Calculated properties

Task: estimate the HISS result for the SrScAgSSe2(110) surface [Cmcm] (11.5 Å slab).
Answer: VBM depth below vacuum 5.6 eV

Q: What does HSE03 give for a sheet of TiSn4S5Se5 [Cm] (2 layers thick) (remark: doubtful)?
A: The VBM depth below vacuum is 6.3 eV.

Task: estimate the r2SCAN+D3(BJ) result for Hf3TiS8 [R-3m].
Answer: formation enthalpy -1.8 eV/atom

Task: estimate the PBEsol result for Cu on the Al site in Mo3Co3Al2 [R32] (1/8 substitution).
Answer: near-Fermi-level density of states (DOS, window half-width ≈ 0.4 eV) 0.888 states/eV per atom

Task: estimate the r²SCAN result for the (010) surface of Cs2CdAsH [P21/m] (4.5 Å film).
Answer: surface energy per unit area 0.3 J/m2

Q: What does HSE06 give for the (110) surface of MnPdGa2 [P4/mmm] (7.9 Å film)?
A: The computed E_gap is 0.0 eV.

Task: estimate the HSE06 result for LiCdTi2Al2Ga2 [Fmm2].
Answer: formation enthalpy -0.3 eV/atom

Q: What does r2SCAN+rVV10 give for vanadium on the Nb site in HfNb2Mo [P4/mmm] (1/16 substitution)?
A: The substitution energy is 0.3 eV.

Q: What does PBEsol give for Ti on the Nb site (site 1 of 2) in Hf2Nb3C5 [C2/m] (1/9 substitution)?
A: The substitution energy is -0.5 eV.

Task: estimate the r²SCAN result for a neutral Ag-site vacancy (site 2 of 2) in RhPd12Ag3 [P4/mmm] (32 atoms/cell).
Answer: spin polarisation near the Fermi level -27.50 % and maximum atom-resolved spin moment 1.410 μB

Task: estimate the r²SCAN result for the (001) surface of TiAl [I41/amd] (6.6 Å film).
Answer: near-Fermi-level density of states (DOS, window half-width ≈ 0.2 eV) 0.923 states/eV per atom

Task: estimate the rVV10 result for Zr on the Ta site in Sn2BiTaO6 [R3] (1/4 substitution).
Answer: computed largest gap near EF 2.218 eV and computed HOMO-LUMO gap 0.000 eV

Q: What does OFR2 give for Pd on the Sb site in SnSb2Te4 [R-3m] (1/8 substitution) (remark: doubtful: it includes the strain energy of another functional's geometry)?
A: The substitution energy is 0.3 eV.

Task: estimate the r2SCAN+rVV10 result for the (11-20) surface of PdNiAuIn2 [P3m1] (8.7 Å film) (remark: doubtful).
Answer: near-Fermi-level density of states (DOS, window half-width ≈ 0.2 eV) 0.502 states/eV per atom

Q: What does rVV10 give for Hf4SnSe9Te [Cm]?
A: The computed E_gap is 0.0 eV.

Q: What does HSE06 give for the MgInVCl6(11-20) surface [P312] (9.5 Å slab)?
A: The electron affinity (EA) is 4.9 eV.